With rev-vdW-DF2, we obtain for ZnSnSSe in P63mc (-1% biaxial strain in the (0001) plane) an orientationally averaged effective hole mass (harmonic average) of 0.576 mₑ, a strain energy Es of 1.424 meV atom⁻¹ and an average of the two in-plane principal stresses (tension taken as positive) of -0.831 GPa.

With mBJ, we obtain for HfGeN₂O in Cc, #9 (-1% biaxial strain in the (001) plane) an orientationally averaged effective hole mass (harmonic average) of 3.528 mₑ.

Calculations on C₆H₁₀O₆ in C2, #5 (at 4 GPa) with rVV10 yield an orientationally averaged effective hole mass (harmonic average) of 2.076 mₑ.

With r2SCAN+D3(BJ), we obtain for As₂S₃ in P-1, #2 (+1.5% uniaxial strain along [010], other dimensions held) an orientationally averaged effective hole mass (harmonic average) of 1.393 mₑ, a strain energy Es of 0.507 meV atom⁻¹ and a tension-positive uniaxial stress of 0.502 GPa.